First-principles data

At the DFT (r2SCAN) level, Mo2VSi2 (P4/mbm) (+2.4% biaxial strain in the (001) plane) shows an average DOS within approximately ±0.2 eV of the Fermi level of 0.778 states/eV per atom, an E(ε) − E(0) of 16.11 meV atom⁻¹ and a mean biaxial stress (tension positive) of 7.750 GPa.